DFT results

clean W(110) surface after addition of 10.6 H/nm², recoil ejection of WH from the surface, outward-normal kick to the whole WH group incl. shared ligands, 10 W-W, 2 W-H and 2 H-W bonds to the surface, W 1.06 Å below the highest atom, 0.85 nm² cell, 0 K
functional: DFT-r2SCAN
average W-W bond length to the surface before the kick: 2.90 Å
⟨d(W-H)⟩ to the surface before the kick: 1.99 Å
⟨d(H-W)⟩ to the surface before the kick: 2.06 Å
intragroup W-H bond length before the kick: 1.89 Å
pre-recoil total Bader charge of the fragment: -0.06 e
atoms-in-molecules (AIM) charge on the kicked W before the impulse: 0.36 e